{"compound": "Co2FeNi6", "space_group": "C2/m", "method": "DFT (PBEsol)", "volume per atom [Å³/atom]": 10}
{"compound": "ordered AgCNTe0.75S0.25", "space_group": "Pm", "system": "+3% biaxial strain in the (001) plane", "method": "evGW0@r2SCAN", "computed lowest direct band-gap energy E_dir [eV]": 3.063, "median photon energy of the optical transitions [eV]": 6.884}